DFT results

formula, system, method, remark, "segregation energy at the most favorable site relative to the corresponding bulk TiSi2 site, negative if segregating [eV]"
S substituting for Ti at the (101) twin boundary in C54 TiSi2, "1.24 solute atoms nm⁻², cell setting with a shortest and c longest", r²SCAN, not checked against measurements, -0.40